When a parallel bilayer of WS2 in AbA AbA stacking (at +2% biaxial strain, sites lettered from the bottom, anions in capitals) is calculated with optB86b-vdW (remark: not checked against measurements; sensitive to the choice of valence shells), the ΔE relative to AbA BcB stacking is 70.99 meV per unit cell and the perpendicular distance between facing atomic planes of neighbouring layers is 3.654 Å.